[TPSS] monoclinic ordered Sn0.2Ge0.4Si0.4 (space group #8) (remark: doubtful: it includes the strain energy of another functional's geometry): ΔEf = 0.08 eV/atom
[r²SCAN] Ti4CrFe2Co (space group R3m): average DOS within approximately ±0.2 eV of the Fermi level = 0.577 states/eV per atom
[vdW-DF-C09] Pb2SeTe (space group P3m1): V/N = 39.0 Å3/atom
[MACE-MPA-0+D3(BJ) (machine-learned potential)] SnCSi2O8 (space group P3m1): wavenumber of the lowest-lying optical phonon at the Brillouin zone centre (negative if imaginary) = -229.3 1/cm
[MACE-MPA-0+D3(BJ) (machine-learned potential)] trigonal LaScAl2O6 (space group #164) (remark: without LO-TO splitting): highest Γ-point phonon frequency = 799 1/cm
[HSE06@PBE] wurtzite CdSe (space group P63mc), +3% uniaxial strain along [11-20], other dimensions held: calculated direct band gap = 1.431 eV; vs measured: unstrained CdSe (P63mc): band gap 1.74 eV (300 K)
[MACE-MPA-0 (machine-learned potential)] monoclinic Ru2PtNiGe4 (space group #6), -1% [100] uniaxial strain: V/N = 15.3 Å3/atom
[MACE-MPA-0 (machine-learned potential)] hexagonal SrZrRu6Si4 (space group #191), at 8 GPa: V/N = 15.6 Å3/atom